First-principles data

Q: What does HSE06 hybrid DFT give for Ga_Si in beta-silicon carbide (total spin moment of 1 μB in the 0 charge state and 0 μB in the -1 charge state) (remark: such energies were too low in their lab check)?
A: The vertical emission energy for radiative electron capture at charge state 0 is 1.59 eV and the vertical photoionisation energy for hole release from charge state 0 is 0.64 eV.

Q: What does r2SCAN meta-GGA give for the C_O-La_Hf associate in monoclinic hafnium oxide (P21/c) (O site surrounded by 4 Hf atoms averaging 2.20 Å away, m_tot(q = -1) = 0 μB, m_tot(q = -2) = 1 μB, q = -2 not in its ground-state configuration) (remark: a lower electronic state was found; the host also self-traps holes; such energies were too low in their lab check)?
A: The vertical emission energy for recombination of a valence band hole with the defect in charge state -2 is 1.21 eV.